Formula	Space group	Theory	Result
Mo₂Be₂C₃	R3̄m	r2SCAN	ΔEf -0.01 eV/atom
TiNb₂O	C2	r2SCAN+rVV10	V/N 14.2 Å3/atom